DFT results

Compound & Symmetry & Case & Theory & Remark & Result \\
\hline
ordered GeS0.25Se0.5Te0.25 & R3m & - & LDA & doubtful: it relaxed to a cell whose proportions differ from the given one's by over 8% & formation energy -0.22 eV/atom \\
ordered Ga1.5Al0.5NAs & Pm & - & TASK & - & density of states within about 0.2 eV of the Fermi level 0.081 states/eV per atom \\
K2Ti4O9 & C2/m & -1.2% [010] uniaxial strain & GGA-PBEsol & - & volume 13.1 Å³/atom \\
Ta2Ni3 & P4/nmm & under biaxial strain of -1% in the (001) plane & OFR2 & - & density of states within about 0.2 eV of the Fermi level 0.474 states/eV per atom \\
La2CoGa8 & P4/mmm & +2% uniaxial strain along [100] & GGA-PBEsol & - & density of states within about 0.4 eV of the Fermi level 0.415 states/eV per atom; energy relative to the unstrained cell 3.460 meV/atom; uniaxial stress, positive in tension 2.659 GPa \\
Ta2Se3 & P21/m & +1.5% biaxial strain in the (100) plane, other dimensions held & HISS & - & computed band gap 0.00 eV \\
Hf2InTe4 & P2/m & +3% axial strain along [010] at fixed cross-section & SCAN+rVV10 & - & density of states within about 0.2 eV of the Fermi level 0.424 states/eV per atom \\
Mg4ScSe5 & I4/mmm & - & HSE & doubtful: it includes the strain energy of another functional's geometry & formation energy -1.44 eV/atom \\
SnSi4C3Ge2 & Imm2 & under biaxial strain of +0.5% in the (100) plane & GFN1-xTB (tight binding) & - & density of states within about 0.2 eV of the Fermi level 0.153 states/eV per atom; energy relative to the unstrained cell 0.383 meV/atom; mean in-plane stress, positive in tension 0.677 GPa \\
RbLiCrO4 & P63 & - & G0W0+BSE & - & binding energy of the lowest direct exciton 3.245 eV; energy of the lowest bright exciton 3.830 eV; refractive index at 589 nm with excitons 1.657 \\
ordered BiSbS0.5Te2.5 & R3m & - & r²SCAN+D3(BJ) & - & volume 32.1 Å³/atom \\
TaPd6Al & P4/mmm & - & PET-OMat-S (machine-learned potential) & - & bulk modulus 171 GPa \\
BeCd6S7 & R3 & - & GGA-PBEsol & - & mean electron effective mass 0.15 m_e \\
Ba2FeCu3Ga10 & Cm & at 5 GPa & LDA & - & density of states within about 0.4 eV of the Fermi level 0.375 states/eV per atom \\
Ir3Zn4 & R-3m & - & GGA-PBEsol & - & density of states within about 0.2 eV of the Fermi level 0.673 states/eV per atom; shear modulus (Hill average) 48.27 GPa; Young's modulus (Hill average) 133.2 GPa; elastic constant C11 282.0 GPa; elastic constant C12 163.7 GPa; elastic constant C13 125.4 GPa \\
Fe2C & I4/mcm & 12 GPa & PET-OMat-S (machine-learned potential) & - & volume 8.3 Å³/atom \\